DFT results

At the LAK on r²SCAN geometries level, a Ga atom (bonded to 5 O; 3.51 Å from the defect) at interstitial H (charge -1; as a hydroxyl; nearest metals Ga at 2.3 Å, Ga at 2.4 Å, Zn at 2.4 Å, In at 2.6 Å and Zn at 2.7 Å) in amorphous InGaZnO4 (a-InGaZnO4) (remark: such values missed their lab check; a learned potential made the glass; it may ionize in a larger cell; metals trap two of the electrons, and in HSE06 such forms are almost never as stable as charge +1; includes a lasting rearrangement of the glass) shows a quadrupole coupling C_Q of ⁷¹Ga of 14.8 MHz.